compound & symmetry & system & experimental value & method & result \\
\hline
Ba2PtAu & Amm2, orthorhombic & under 1.5 GPa & - & optB88-vdW & D(E) averaged from about 0.2 eV below to about 0.2 eV above E_F 0.512 states/eV per atom; average electron speed at the Fermi level 5.524 10⁵ m/s \\
Rh2ZnIn & P4/mmm, tetragonal & -2% equibiaxial strain in (110) & - & HISS & D(E) averaged from about 0.2 eV below to about 0.2 eV above E_F 0.233 states/eV per atom; average electron speed at the Fermi level 8.566 10⁵ m/s; total energy per atom referenced to zero strain 14.26 meV per atom; average in-plane stress (tensile positive) -8.152 GPa \\
CuInPbTe3Se & P1 & - & - & LDA & D(E) averaged from about 0.2 eV below to about 0.2 eV above E_F 0.194 states/eV per atom \\
SrCu2In2 & I4/mmm, tetragonal & - & - & BEEF-vdW & D(E) averaged from about 0.2 eV below to about 0.2 eV above E_F 0.527 states/eV per atom \\
Ti5V & P-62m, hexagonal & - & - & HSEsol+SOC & D(E) averaged from about 0.2 eV below to about 0.2 eV above E_F 0.990 states/eV per atom \\
IrAl5 & Pmmm, orthorhombic & - & - & LDA & D(E) averaged from about 0.2 eV below to about 0.2 eV above E_F 0.367 states/eV per atom \\
Ti2Cd & I4/mmm, tetragonal & - & - & HISS+SOC & D(E) averaged from about 0.2 eV below to about 0.2 eV above E_F 0.283 states/eV per atom; average electron speed at the Fermi level 3.572 10⁵ m/s \\
Ta6AlGa & Pm-3 & - & - & r2SCAN & D(E) averaged from about 0.2 eV below to about 0.2 eV above E_F 1.246 states/eV per atom \\
Heusler Co2MnGa & Fm-3m, cubic & under biaxial strain of +2% in the (111) plane, other dimensions fixed & unstrained Co2MnGa (L21, Fm-3m): ordered moment 3 μB (for Mn) & N12 & D(E) averaged from about 0.2 eV below to about 0.2 eV above E_F 0.577 states/eV per atom; average electron speed at the Fermi level 1.809 10⁵ m/s; spin polarisation near the Fermi level 70.29 %; largest on-site spin moment 2.673 Bohr magnetons; total energy per atom referenced to zero strain 13.04 meV per atom; average in-plane stress (tensile positive) 9.129 GPa \\
TiPtAl2 & P4/mmm, tetragonal & lattice fixed to that of TiCuAl2 & - & r2SCAN & D(E) averaged from about 0.2 eV below to about 0.2 eV above E_F 0.460 states/eV per atom; average electron speed at the Fermi level 5.131 10⁵ m/s \\
NbNi2 & Immm, orthorhombic & - & - & HSE06 & D(E) averaged from about 0.2 eV below to about 0.2 eV above E_F 0.490 states/eV per atom; average electron speed at the Fermi level 5.563 10⁵ m/s \\
Co2RhAl & P4/mmm, tetragonal & - & - & HISS & D(E) averaged from about 0.2 eV below to about 0.2 eV above E_F 0.322 states/eV per atom; spin polarisation near the Fermi level -40.37 %; largest on-site spin moment 2.073 Bohr magnetons \\
PdAgN2 & R-3m, rhombohedral & lattice fixed to that of PdAgO2 & - & TM & D(E) averaged from about 0.2 eV below to about 0.2 eV above E_F 0.957 states/eV per atom; average electron speed at the Fermi level 2.207 10⁵ m/s \\
InAlSb2 & C222, orthorhombic & lattice fixed to that of InGaSb2 & - & LDA & D(E) averaged from about 0.2 eV below to about 0.2 eV above E_F 0.381 states/eV per atom; average electron speed at the Fermi level 9.955 10⁵ m/s \\
NiCuIn4 & P4/mmm, tetragonal & - & - & OFR2 & D(E) averaged from about 0.2 eV below to about 0.2 eV above E_F 0.353 states/eV per atom \\
Hf2SnAs3 & P-4m2, tetragonal & - & - & N12-SX & D(E) averaged from about 0.2 eV below to about 0.2 eV above E_F 0.237 states/eV per atom \\